Calculated properties

## tetragonal MnGe2 [I4/mcm, #140]
r²SCAN results
density: 7.29 g/cm³
energy above competing phases: 172 meV/atom
cohesive energy: 3.59 eV/atom
states at Fermi level: 0.46 per eV per atom

## Cs36CrAg17Bi18 [P-1]
r²SCAN results
density: 5.41 g/cm³
energy above competing phases: 12 meV/atom
cohesive energy: 2.05 eV/atom

## LaAgMgSe3 [C2/m]
r2SCAN+rVV10 results
density: 5.95 g/cm³
energy above competing phases: 22 meV/atom
cohesive energy: 4.38 eV/atom

## tetragonal Mo3Co4ZnGe4 [I-42m, #121]
r2SCAN+rVV10 results
density: 8.48 g/cm³
energy above competing phases: -15 meV/atom
cohesive energy: 4.80 eV/atom

## monoclinic BaFe2TiO6 [Cm, #8]
r2SCAN+U results
density: 5.49 g/cm³
energy above competing phases: 27 meV/atom

## tetragonal W2Ge [I4/mcm, #140]
r²SCAN results
density: 15.97 g/cm³
energy above competing phases: 340 meV/atom
cohesive energy: 6.27 eV/atom
states at Fermi level: 0.72 per eV per atom

## hexagonal PdOsS3 [P6_3/mmc, #194]
r2SCAN+rVV10 results
density: 7.33 g/cm³
energy above competing phases: 419 meV/atom
cohesive energy: 4.54 eV/atom
states at Fermi level: 0.63 per eV per atom

## Co2Sn2Ge [P-3m1]
r²SCAN results
density: 8.13 g/cm³
energy above competing phases: 71 meV/atom
cohesive energy: 3.94 eV/atom
states at Fermi level: 0.34 per eV per atom

## Al7Si4 [P-3], no spin
r²SCAN results
density: 2.59 g/cm³
cohesive energy: 3.90 eV/atom
states at Fermi level: 0.312 per eV per atom

## orthorhombic B6O3N4 [Fdd2, #43]
r²SCAN results
density: 2.21 g/cm³
energy above competing phases: 25 meV/atom
cohesive energy: 6.79 eV/atom

## monoclinic BaFeTe3 [C2, #5]
r²SCAN results
density: 5.71 g/cm³
energy above competing phases: 71 meV/atom
cohesive energy: 3.54 eV/atom

## monoclinic RhVS4 [Cm, #8]
r2SCAN+rVV10 results
density: 4.43 g/cm³
energy above competing phases: 46 meV/atom
cohesive energy: 4.64 eV/atom
states at Fermi level: 0.06 per eV per atom